Calculated properties

At the r2SCAN on r2SCAN+rVV10 geometries level, a Cl atom (in Cl2Ti; bonded to Ti, and to Ti of the surface; one of 2 alike) of the adsorbed product of the step TiCl3* → TiCl2* + Cl* (earlier: TiCl4 dissociates at its bond to Cl) on clean TiN(100) (surface coverage 0.86 nm⁻²) (remark: the product may have lower forms) shows a Q_Bader of Cl (ground state) of -0.68 e, a Q_Bader of Cl (final state, incl. core-hole charge) of -0.05 e and an adsorbate Bader electron gain in the core-hole state (overstates charge transfer) of 0.66.
According to TASK on r2SCAN geometries, rutile GeO2:Si (P42/mnm) with Si_Ge on 2.08% of Ge sites, 7.5×10²⁰ cm⁻³ (without spin-orbit coupling, periodic arrangement of neutral dopant atoms, undoped bulk r2SCAN cell dimensions) (remark: not checked against measurements) has a CB group velocity divided by that of the pristine host, corrected for supercell folding and taken at the level one electron per impurity atom would reach of 0.99, a Bloch character of the unfolded conduction band at the filling level for one electron per dopant atom of 99 %, a Si-projected weight of the conduction band at the EF expected for one electron per dopant of 0.3 % and a conduction-band character from the original atom on the dopant site before substitution, at the one-electron-per-dopant Fermi level of 1.2 %.
At the HSE06 on r2SCAN+rVV10 geometries level, the 180° domain boundary on (21-30) in wurtzite CuBr (IDB*-type boundary kinked every 2½ cells, advancing by displacement of its kinks, biaxially strained by -3% in the plane normal to the polar axis) (remark: not checked against measurements; small changes of the gap are unreliable) shows a calculated band-gap energy (of a single domain, on the supercell's k-mesh) of 2.21 eV, a calculated band-gap energy (with the walls, on the supercell's k-mesh) of 2.07 eV, a ΔEv (relative to single domain) of -0.05 eV and a change in conduction band minimum from the single-domain value of -0.19 eV.
At the RPBE level, a single Cr adatom on Pt(100) (remark: the same calculation in r2SCAN+rVV10 missed its lab check on metal adatoms) shows an adsorption energy relative to the free atom (negative = bound) of -3.820 eV.
At the DD-RSH-CAM level, tantalum at the lanthanum position in rhombohedral LaAlO3 shows a shortest Ta–O separation, defect charge -1 of 2.11 Å and a displacement of Ta from the lattice site in charge state -1 of 0.91 Å.
According to r2SCAN meta-GGA, the 10 O atoms (those within 4 Å of the defect) at interstitial H (charge -1; as H on metal; nearest metals In at 1.8 Å, In at 2.1 Å, In at 2.8 Å, In at 2.9 Å and In at 3.5 Å) in amorphous oxide of In and Ga in the atomic ratio 3:1 (remark: not checked against measurements; a learned potential made the glass; usually not the lowest form at this charge; without the cell's charged background, about 0.2 eV higher per unit of positive charge) has an average initial-state O 1s core-level binding energy shift relative to the same atoms in the defect-free structure of 0.00 eV.
At the DD-PBE0 on HSE06 geometries level, vanadium at the hafnium position in HfSiO4 (I41/amd) (charge -2, spin 3/2, about C2v symmetry, nucleus: O with 1 Si at 1.59 Å and 1 Hf at 2.00 Å, 2.74 Å from the atom with the most spin, mean of 2 alike) shows a ¹⁷O isotropic hyperfine coupling constant of -5.69 MHz, a uniaxial hyperfine constant b of the oxygen-17 nucleus (A∥ = a + 2b) of -0.96 MHz, a ¹⁷O NQCC of -3.72 MHz and a Voronoi spin population of the atom of 0.021 electrons.
At the rev-vdW-DF2 level, CH2CCHCC adsorbed on Al-terminated NiAl(100) shows a net QTAIM charge on the adsorbate of -3.57 e, an adsorption-induced work function shift Δφ for a surface area of 1.0 nm² per adsorbate of -0.08 eV and a wavenumber of the stiffest harmonic adsorbate mode of 3054 cm-1.
At the level of a mean-field microkinetic model on r2SCAN+rVV10//rev-vdW-DF2 (worse than guessing on published processes), thermal ALD of ScSi on Sc/Si-terminated ScSi(010) (axes c < a < b) from Sc(N(CH3)2)3, then Si2Cl6, then H2 (doses: 10 Pa for 2 s then 100 Pa for 10 s then 100 Pa for 10 s, with 5 s purges) (remark: this model missed its lab check; the model has no silicide that is richer in Si; growth from the precursor alone may be false; the model has no sink for the precursor's carbon, so any that stays limits growth; some by-products' volatility is assumed; no growth of ScSi, with solid SiC favoured; that may be false, as this functional puts deposition too far uphill; not yet steady) shows a net growth per cycle (GPC) of Sc at 400 °C of 0.052 atoms/nm².
At the rev-vdW-DF2 on r2SCAN+rVV10 geometries level, the reaction Al-N + NH3 → Al-NH2 + H-N of one molecule with one Al-N bond in Al3O3N (amorphous) (avg. over 3 typical bond sites) (remark: the same calculation in r2SCAN+rVV10 missed its lab check on reaction energies; a learned potential made the glass; the search is unsure in glasses with a metal; at some sites the attacked bond doesn't fully break; at some sites it includes a lasting rearrangement of the glass) shows a reaction energy relative to the gas-phase molecule and the pristine glass (negative = exothermic) of 2.07 eV.
According to HSE06 + transition-state theory with a kT/h prefactor, Ge dangling bond back-bonded to two Ge and one O near the GeO2/Ge(001) interface (0.9 Å into the Ge from interface 1, total charge 0, reaction: among the atoms of Ge-Cl + H2O, a step that breaks Ge-Cl and O-H and forms Ge-O, Ge-Cl, Ge-O and O-H) (remark: one path at one site in one model; a more direct path may be much lower; may include a change elsewhere in the stack; not checked against measurements) has a log10 of the forward rate constant (s⁻¹) from the ZPE-corrected barrier at 125 °C of 4.9, a log10 of the forward rate constant (s⁻¹) from the ZPE-corrected barrier at 400 °C of 8.4, a log10(k_reverse [s⁻¹]) at 125 °C, incl. ZPE of 2.9 and a log10(k_reverse [s⁻¹]) at 400 °C, incl. ZPE of 7.2.
According to rev-vdW-DF2//r2SCAN+rVV10, Si2H6 on the bare (110) surface of rutile TiO2 (coverage 0.87 per nm², reacted: split into 2 × SiH3 (on O), 1 Si-Si bond opened) (remark: not checked against measurements; electrons probably enter the slab's conduction band, so it's sensitive to the cell and method; depends on the slab's thickness; other products may be lower) has a ΔE_ads, reactive, from the gas phase (exothermic < 0) of -2.39 eV.
At the r2SCAN meta-GGA level, BP (space group F-43m) doped with Be to 2.7×10²¹ cm⁻³ (6.25% substitution of B) (without spin-orbit coupling, periodic arrangement of neutral dopant atoms, undoped bulk r2SCAN cell dimensions) (remark: not checked against measurements) shows a carrier group velocity at the Fermi surface divided by that of the pristine host band, corrected for the array's zone folding of 0.98, an unfolded spectral weight at the Fermi wave vector kF of 81 %, a Be-derived fraction of the band at the Fermi level EF of 5.9 % and a projection of the pristine host band onto the atom the dopant replaces, at the Fermi surface of 2.7 %.
According to r2SCAN+rVV10, the etch step (*N)2SiF2 + HF(g) + H2O(g) → (*N)SiF3 + *NH + H2O(g) (HF breaking the Si-N back bond, with H2O as the proton's relay; once the site has reacted with 1 HF; the site also has a dative bond to *NH2) on β-Si3N4(0001) with 6.0 F and 6.0 NH per nm² (1.50 nm² cell) has a difference in outward supercell dipole between the transition state and the starting surface (TS minus surface) of -0.21 e Å.
At the ωB97M-V/SMD//B3LYP-D4 level, NH3-promoted Si–O hydrolysis in water of Si(CH3)2(OH)-OSiH3 (a cluster model of low-k organosilicate glass) (associative pathway, 3 additional explicit waters, etchant concentration 1 mol/L) (remark: this method missed its lab check) shows an electronic energy of the entrance-channel complex relative to the separated-reactant asymptote of -35.7 kJ/mol, an electronic energy of the first transition state (Si–O bond formation with hydrogen transfer) with respect to the isolated reactants of 16.2 kJ/mol, an electronic energy of the intermediate (IM, adduct) relative to the separated-reactant asymptote of 4.1 kJ/mol, an electronic energy of the second transition state (Si–O bond breaking) with respect to the isolated reactants of 8.2 kJ/mol and an electronic energy of the product complex relative to the isolated reactants of -40.0 kJ/mol.
At the HSE06 hybrid DFT level, Sr on Mg's site in MgAl2O4 spinel (Fd-3m) (remark: a charge may not be stable) shows a PL band width W(300 K) for electron capture by the +1 state of 0.80 eV.
At the HSE06 on r2SCAN geometries level, a Ga atom (bonded to 4 O; 3.63 Å from the defect) at interstitial H (charge +1; as a hydroxyl; nearest metals Ga at 2.3 Å, Ga at 2.4 Å, Ga at 2.4 Å, Ga at 2.5 Å and Ga at 2.9 Å) in a-Ga2O3 (remark: such values missed their lab check; a learned potential made the glass) shows a ⁷¹Ga quadrupolar coupling constant C_Q of 21.3 MHz.
According to RPBE on r2SCAN+rVV10 geometries, a wurtzite-phase Al0.67Sc0.33N (0001) layer between two grounded Ru (0001) contacts (8 cation planes thick, ordered alloy with zigzag chains of the rarer cation, hcp Ru strained to fit the film, abrupt single-domain model, with 1/3 N added for each outermost cation at its top interface, polarized toward the top interface) (remark: not checked against measurements) has a Φn(top interface) − Φn(stoichiometric top interface) of 0.14 eV.
According to r2SCAN on HSE06 geometries, the complex formed by tantalum at the zirconium position and strontium at the zirconium position in monoclinic ZrO2 (P21/c) (charge 0, spin 1/2, about C1 symmetry, nucleus: Zr with 7 O at 2.03 to 2.47 Å, 2.04 Å from the atom with the most spin) (remark: this charge is never the stable one; the isotropic part is numerically unsure by about 3 MHz; the isotropic part lacks core polarization; in a test radical the isotropic part was over 25% off the all-electron value) has an isotropic hyperfine parameter a for zirconium-91 of 12.3 MHz.
At the dielectric-dependent r2SCAN hybrid on r2SCAN geometries level, Mg substituting for Si at the 90° Si-core basal Shockley partial in SiC (P63mc) (4H polytype, Burgers vector 1/3⟨1-100⟩, line along ⟨11-20⟩, glide plane (0001), core structure: glide set, with the double-period reconstruction, one defect per 12.3 Å of line) (remark: the same calculation in r2SCAN missed its lab check in Si) shows a dislocation binding energy with the Fermi level at the middle of the band gap, positive if attractive, defect charge -2 in the bulk and 0 at the dislocation core of 1.64 eV.
According to r2SCAN with a full core hole, a hydroxyl's O at interstitial H (charge +1) in amorphous oxide of Ga and Zn in the atomic ratio 1:5 (remark: such values missed their lab check; a learned potential made the glass; some sites include a lasting rearrangement of the glass) has a site-averaged oxygen K-edge X-ray absorption centroid shift (28 sites, each referenced to the same atom without the defect) of 0.86 eV, a shift of the intensity-weighted mean energy of the oxygen K-edge absorption from the same atom's defect-free value, minimum over 28 sites of 0.53 eV, a defect-induced shift of the O K-edge XAS centroid for the same atom (highest of 28 sites) of 1.36 eV, a SD (1σ) of the shift in O K-edge XANES centroid energy over 28 sites of 0.22 eV, an O K-edge absorption centroid shift relative to the same atom without the defect, averaged over the 5 sites coordinated by 1 Ga and 2 Zn of 0.86 eV and an O K-edge XANES centre-of-gravity shift relative to the defect-free host at the same atom, averaged over the 19 sites coordinated by 3 Zn of 0.84 eV.
At the harmonic transition-state theory on rev-vdW-DF2 level, the reaction AlCl3* → AlCl2* + Cl* on Al-terminated Al3Ti(110) precovered with 8.6 CH3 per nm² (1.4 nm² cell) (remark: this method missed its lab check on clean surfaces' barriers; the surface itself rearranges; the layer rearranges into a lower form than its reference; an adsorbed state may be short-lived; the layer has a lower arrangement that the search missed; the barrier may be far too high, as the path may not begin at the reactant's lowest pose; counts from the reactant's rearranged layer; the top may be too high, as its layer is in a higher form than the reactant's; the layer is metastable; only an estimate, as no saddle converged; may be too fast, as any rise to the separated fragments isn't counted) shows a log10 of the rate constant of the forward reaction in s⁻¹ at 200 °C of -9.3, a log10 of the rate constant of the forward reaction in s⁻¹ at 300 °C of -5.7 and a log10 of the rate constant of the forward reaction in s⁻¹ at 400 °C of -3.1.
At the r2SCAN+rVV10 level, a gain peak (mostly the antisymmetric deformation of CH3 bonded to N) in the infrared difference spectrum (after less before, reacting groups only, field normal to the surface, 20 cm-1 line width) of the step SiMe3(NMe2) → SiMe3* + NMe2* on bare W(110) (1.1 nm² cell) (remark: not checked against measurements; the product may have lower forms) shows a gain in integrated IR intensity per cell, taken as that of one line of matching height of 7.0 km/mol.
According to HSE06 hybrid DFT, gold at the germanium position in rutile GeO2 (P42/mnm) (charge -1, spin 1, about D2h symmetry, nucleus: Ge with 6 O at 1.82 to 1.94 Å, 2.92 Å from the atom with the most spin, mean of 2 alike) (remark: the isotropic part lacks core polarization) has a smallest-magnitude principal value of the ⁷³Ge hyperfine tensor of 4.43 MHz, a ⁷³Ge principal hyperfine coupling constant of intermediate magnitude of 4.61 MHz and a ⁷³Ge principal hyperfine coupling constant (largest in magnitude) of 4.72 MHz.